Calculated properties

When interstitial C at the asymmetric 52.2° grain boundary (3 -4 0)/(2 -11 10) (Σ75) in fcc Ir (site ranked 3 of 160 from the most stable by a learned potential, 0.9 solute atoms per nm²) is calculated with PBEsol + spin-orbit coupling + Landauer transport (remark: the same calculation in r2SCAN missed its lab check on pure metals' clean boundaries), the segregation-induced change in GB specific resistance is 0.002 fΩ m², the resistance-area product is 0.613 fΩ m², the mean electron reflectance with the (3 -4 0) grain as the incident side is 54.6 %, the mean electron reflectance with the (2 -11 10) grain as the incident side is 54.0 % and the ballistic Landauer conductance per unit area is 0.8847 ×10¹⁵ S/m².
When RuAl (CsCl structure) Σ3 (111)[1-10] STGB containing W substituted for Al (6.49 solute atoms per nm²) is calculated with LAK + Landauer transport (remark: the same calculation in r2SCAN missed its lab check on pure metals' clean boundaries; the solute hardly binds there; the solute's site lies off the boundary plane; may not be converged), the segregation-induced change in GB specific resistance is 1.55 fΩ m², the resistance-area product is 3.07 fΩ m², the mean reflection coefficient for electrons is 81.0 % and the ballistic Landauer conductance per unit area is 0.2635 ×10¹⁵ S/m².
When Si substituting for Cu at the Σ5 (310)[001] symmetric tilt grain boundary in θ-CuAl2 (1.1 solute atoms per nm²) is calculated with LAK + Landauer transport (remark: the same calculation in r2SCAN missed its lab check on pure metals' clean boundaries; may include another fault beside the boundary; the solute hardly binds there; the solute's site lies off the boundary plane; may not be converged), the segregation-induced change in GB specific resistance is 0.067 fΩ m², the resistance-area product is 0.591 fΩ m², the mean reflection coefficient for electrons is 35.0 % and the ballistic Landauer conductance per unit area is 0.5917 ×10¹⁵ S/m².
When Ag at the Σ13(431)[-111] symmetric tilt GB in bcc Mo (substituting for Mo, 0.99 solute atoms per nm²) is calculated with LAK + Landauer transport (remark: the same calculation in r2SCAN missed its lab check on pure metals' clean boundaries; may not be converged), the segregation-induced change in GB specific resistance is 0.029 fΩ m², the resistance-area product is 0.892 fΩ m², the mean reflection coefficient for electrons is 50.4 % and the ballistic Landauer conductance per unit area is 0.5654 ×10¹⁵ S/m².
We ran PBEsol + Landauer transport on N at the Σ3 (110) twist grain boundary in bcc W (interstitial, 2.35 solute atoms per nm²) (remark: the same calculation in r2SCAN missed its lab check on pure metals' clean boundaries; the functionals differ widely on the added resistance; may not be converged) and found that its segregation-induced change in GB specific resistance is 0.030 fΩ m², its resistance-area product is 1.38 fΩ m², its mean reflection coefficient for electrons is 55.1 % and its ballistic Landauer conductance per unit area is 0.3980 ×10¹⁵ S/m².
We ran PBEsol + Landauer transport on Zn at the Σ7 (321)[-111] symmetric tilt grain boundary in fcc Cu (substituting for Cu, 4.18 solute atoms per nm²) (remark: the same calculation in r2SCAN missed its lab check on pure metals' clean boundaries; may not be converged) and found that its segregation-induced change in GB specific resistance is -0.025 fΩ m², its resistance-area product is 0.130 fΩ m², its mean reflection coefficient for electrons is 13.0 % and its ballistic Landauer conductance per unit area is 0.9970 ×10¹⁵ S/m².
We ran PBEsol + Landauer transport on S at the Σ9 (114)[1-10] symmetric tilt boundary in face-centred cubic Rh (substituting for Rh, 0.82 solute atoms per nm²) (remark: the same calculation in r2SCAN missed its lab check on pure metals' clean boundaries; may not be converged) and found that its segregation-induced change in GB specific resistance is 0.049 fΩ m², its resistance-area product is 0.467 fΩ m², its mean reflection coefficient for electrons is 52.4 % and its ballistic Landauer conductance per unit area is 1.121 ×10¹⁵ S/m².
We ran LAK + Landauer transport on Zn substituting for Si at the (131) twin boundary in C54 TiSi2 (1.37 solute atoms per nm², with a the shortest axis and c the longest) (remark: the same calculation in r2SCAN missed its lab check on pure metals' clean boundaries; may not be converged) and found that its segregation-induced change in GB specific resistance is -0.13 fΩ m², its resistance-area product is 1.78 fΩ m², its mean reflection coefficient for electrons is 52.7 % and its ballistic Landauer conductance per unit area is 0.2968 ×10¹⁵ S/m².
When substitutional Co on the Al site at the Σ5(210)[001] symmetric tilt grain boundary of CsCl-type NiAl (2.73 solute atoms per nm²) is calculated with LDA + Landauer transport (remark: the same calculation in r2SCAN missed its lab check on pure metals' clean boundaries; what a magnetic solute adds depends strongly on the functional; the functionals differ on the solute's moment; may not be converged), the segregation-induced change in GB specific resistance is 0.214 fΩ m², the resistance-area product is 0.988 fΩ m², the mean reflection coefficient for electrons is 50.3 % and the ballistic Landauer conductance per unit area is 0.5091 ×10¹⁵ S/m².
We ran PBEsol + Landauer transport on O at the Σ5 (210)[001] symmetric tilt grain boundary in fcc Al (interstitial, 5.61 solute atoms per nm²) (remark: the same calculation in r2SCAN missed its lab check on pure metals' clean boundaries; the solute changed the boundary's structure; may not be converged) and found that its segregation-induced change in GB specific resistance is 0.311 fΩ m², its resistance-area product is 0.697 fΩ m², its mean reflection coefficient for electrons is 51.0 % and its ballistic Landauer conductance per unit area is 0.7316 ×10¹⁵ S/m².